Compound; Space group; Theory; Result
Zr2NbCN2; #107; DFT-PBEsol; bulk modulus 274 GPa
BaSn2Te3; P-3m1; DFT-HSE06; volume 36.0 Å³ per atom